## La7 O12 Y1 in Pm, at 12 GPa
DFT-HSE06 results
computed Eg (direct): 3.955 eV
median optical transition energy E_med: 10.25 eV

## URh2Si2 in I4/mmm
AM05 results
N(E) within ~0.4 eV of EF: 1.520 states/eV per atom
largest local magnetic moment (spin contribution): 1.561 μ_B
measured: ordered moment 2 μB (ThCr2Si2 type, for U)

## Cu3Au-type PtCu3, uniaxial strain ε = -3% along [110]
LDA (VWN) results
remark: doubtful
mean carrier speed at the Fermi energy: 5.190 10⁵ m/s

## C13H10N4O5 in C2
rVV10 results
remark: doubtful
mh* (harmonic average over directions): 3.400 m_e

## Au4 Cu5 Ti1 in C2/m
vdW-DF3-opt2 results
N(E) within ~0.2 eV of EF: 0.388 states/eV per atom

## ordered SbGaS0.5Se2.5 in Cm, uniaxial strain ε = +1.5% along [001]
ωB97X results
computed bandgap: 5.22 eV

## Ge1 Hg2 Te4 in I-4
DFT-r2SCAN results
E_f: -0.14 eV atom⁻¹

## Ag1 Ba4 Cu1 Si6 in Fmm2
DFT-r2SCAN results
E_f: -0.50 eV atom⁻¹